Q: What does r2SCAN give for the fcc titanium (1 0 0) surface?
A: The surface energy is 1.77 J/m².
In experiments on Ti (P63/mmc), the mean surface energy is 1.7 J/m².

Task: estimate the r²SCAN+rVV10 result for the InHgSbTe (11-20) surface (R3m).
Answer: surface energy 0.39 J/m²

Q: What does PBEsol give for the (10-11) facet of gallium hafnium nitride GaHf3N2 (P63/mmc)?
A: The surface energy is 2.00 J/m².

Task: estimate the r2SCAN result for the (1 1 3) facet of MnCo5Ga2 intermetallic (P4/mmm).
Answer: surface energy 2.22 J/m²

Task: estimate the r2SCAN result for the HfLu11Sb3SiO28 (1 0 0) surface (C2/m).
Answer: surface energy 1.33 J/m²

Task: estimate the r²SCAN+rVV10 result for the LiB6C (0 1 0) surface (Amm2).
Answer: surface energy 2.53 J/m²

Q: What does LDA give for the (10-12) surface of Ti4AlC3 (P63/mmc)?
A: The surface energy is 2.64 J/m².

Q: What does r2SCAN give for the (1 0 1) facet of Th2S3 (thorium sesquisulfide) (Pnma)?
A: The surface energy is 0.74 J/m².

Task: estimate the r2SCAN result for the (11-22) surface of Sm2RhGe3 (P63/mmc).
Answer: surface energy 1.17 J/m²

Q: What does r²SCAN+rVV10 give for the (0 0 1) facet of cesium phosphide Cs2P3 (Fmmm)?
A: The surface energy is 0.32 J/m².

Q: What does r2SCAN give for the (1 0 0) facet of lutetium indium aluminum antimonide LuIn3Al8Sb12 (P1)?
A: The surface energy is 0.64 J/m².

Q: What does r²SCAN+rVV10 give for the G-phase Al16Co7Hf6 (1 1 0) surface?
A: The surface energy is 2.28 J/m².